DFT results

compound & space group & functional & result \\
\hline
monoclinic CrVO$_3$ & #13 & r²SCAN+U & maximum local magnetic moment 2.40 Bohr magnetons; net magnetization 0.00 T; energy of the lowest non-ferromagnetic order relative to the ferromagnetic state -21 meV per magnetic atom \\
cubic KPaCl$_6$ & #216 & r²SCAN+rVV10 & ρ 3.06 g/cc; E$_{hull}$ (compound itself excluded from the hull) 18 meV/atom; atomisation energy per atom 4.18 eV/atom \\